{"compound": "CH3CNHCH* → CH3CNHC* + H* on Ru(10-15)", "method": "RPBE//rev-vdW-DF2", "activation barrier relative to the adsorbed reactant [eV]": 0.34}
{"compound": "dissociation of adsorbed CH3CH2CH3 into CH3CH2CH2* and H* on Al-terminated Al3Ti(110)", "method": "optB88-vdW//rev-vdW-DF2", "remark": "the same calculation in rev-vdW-DF2 missed its lab check", "activation barrier relative to the adsorbed reactant [eV]": 1.69, "Ea,app (from the gas-phase reactant) [eV]": 1.35}
{"compound": "the reaction Zr(cyclo[CCHCHCHCH])(N(CH3)2)3* → Zr(N(CH3)2)3* + cyclo[CCHCHCHCH]* on Si-terminated ZrSi2(021) (axes c < a < b)", "method": "rev-vdW-DF2", "remark": "this method missed its lab check", "activation barrier relative to the adsorbed reactant [eV]": 1.22}
{"compound": "splitting of an adsorbed NHNH molecule into 2 NH adspecies on Mo(321)", "method": "r²SCAN+rVV10//rev-vdW-DF2", "remark": "the same calculation in rev-vdW-DF2 missed its lab check", "activation barrier relative to the adsorbed reactant [eV]": 0.20, "Ea,app (from the gas-phase reactant) [eV]": -3.67}